Simulation summary

| Compound | Symmetry | System | Method | Result |
|---|---|---|---|---|
| ordered Si0.5Ge0.375Sn0.125 | Pm | (100) biaxial strain, ε = -1.5% | PBE | longest Sn–neighbour distance in the first coordination sphere 2.637 angstrom; strain component in the direction normal to (100) 0.528 % |
| ordered Sn0.5Ge0.5O2 | Cmmm | - | PBE | longest Sn–neighbour distance in the first coordination sphere 2.108 angstrom |